DFT results

Compound & Functional & Remark & Result \\
\hline
a-IGO (In:Ga = 60:40) & r2SCAN & a learned potential made the glass & DC dielectric constant 16.4 \\
amorphous Si94Al6 oxide & r2SCAN & a learned potential made the glass & energy of formation per atom -2.919 eV atom⁻¹ \\
a-Ge-S-Te-Sn (24 at.% S, 15 at.% Te and 14 at.% Sn, balance Ge) & r2SCAN & a learned potential made the glass & DC dielectric constant 30.1 \\
a-Hf-Ti-O (cation ratio Hf:Ti = 54:46) & r2SCAN with HSE06's shift & a learned potential made the glass & computed E$_{g}$ (Tauc) 4.25 eV; n at 633 nm 2.229 \\
amorphous Si75Al19B6 oxynitride with 8% N & r2SCAN+rVV10 & a learned potential made the glass & gravimetric density 2.375 g cm⁻³; Young's modulus (Y) 78.4 GPa; mean cationic coordination number ⟨CN⟩ 3.95; mean nearest-neighbour bond distance 1.646 Å; ΔE$_{form}$ -2.78 eV atom⁻¹ \\
amorphous zinc hafnium tungsten oxide (Zn$_{0.66}$Hf$_{0.25}$W$_{0.09}$O$_{1.43}$) & r2SCAN+rVV10 & a learned potential made the glass & gravimetric density 7.074 g cm⁻³; Young's modulus (Y) 109 GPa; mean cationic coordination number ⟨CN⟩ 4.90; mean nearest-neighbour bond distance 2.016 Å; ΔE$_{form}$ -2.33 eV atom⁻¹ \\
amorphous aluminum lanthanum hafnium oxide (Al$_{0.37}$La$_{0.37}$Hf$_{0.26}$O$_{1.63}$) & r2SCAN with HSE06's shift & a learned potential made the glass & computed E$_{g}$ (Tauc) 5.79 eV; n at 633 nm 1.940 \\
amorphous lanthanum niobium hafnium oxide (La$_{0.52}$Nb$_{0.33}$Hf$_{0.15}$O$_{1.905}$) & r2SCAN+rVV10 & a learned potential made the glass & gravimetric density 6.157 g cm⁻³; Young's modulus (Y) 88.6 GPa; mean cationic coordination number ⟨CN⟩ 6.60; mean nearest-neighbour bond distance 2.301 Å; ΔE$_{form}$ -3.49 eV atom⁻¹ \\
a-ZTO (Zn:Sn = 80:20) & r2SCAN+rVV10 & a learned potential made the glass & gravimetric density 5.867 g cm⁻³; Young's modulus (Y) 99.0 GPa; mean cationic coordination number ⟨CN⟩ 4.51; mean nearest-neighbour bond distance 2.004 Å; ΔE$_{form}$ -1.61 eV atom⁻¹ \\
a-HfZrON (33.7 at.% Hf, 3.3 at.% Zr, 40.9 at.% O and 22 at.% N) & r2SCAN & a learned potential made the glass & DC dielectric constant 23.4 \\
amorphous hafnium yttrium lanthanum aluminum oxide (Hf$_{0.43}$Y$_{0.37}$La$_{0.15}$Al$_{0.05}$O$_{1.715}$) & r2SCAN+rVV10 & a learned potential made the glass & gravimetric density 7.104 g cm⁻³; Young's modulus (Y) 121 GPa; mean cationic coordination number ⟨CN⟩ 6.29; mean nearest-neighbour bond distance 2.235 Å; ΔE$_{form}$ -3.77 eV atom⁻¹ \\
amorphous aluminum hafnium lanthanum oxide (Al$_{0.65}$Hf$_{0.19}$La$_{0.16}$O$_{1.595}$) & r2SCAN & a learned potential made the glass & DC dielectric constant 13.4 \\